Calculations on a single Al adatom at a B step (with a triangular microfacet) of Zn(0001) with r²SCAN+rVV10 (remark: this method missed its lab check on metal adatoms; the adatom is metastable, as it's lower once it enters or rearranges the surface) yield an adatom adsorption energy at the lower step edge, referenced to the isolated atom (negative if bound) of -3.137 eV.

With r²SCAN+rVV10, we obtain for a lone Ti adatom at a step of Rh(100) whose edge runs along a close-packed row (remark: this method missed its lab check on metal adatoms; the program warned about an electronic state; the slab's magnetism may be an artefact) an adatom adsorption energy at the lower step edge, referenced to the isolated atom (negative if bound) of -7.188 eV.